r2SCAN gives interstitial Ga near the interface of a-SiO2 on a-InGaZnO4 (interface model 2) (on the a-SiO2 side, 2.3 Å from interface 2, bonds to O: 5 at charge +3, 1 at charge +1) (remark: one site in one model; shallow levels aren't counted; its depth differs with its charge) a Fermi-level-independent charge state in the band gap of amorphous InGaZnO4 of 3 e.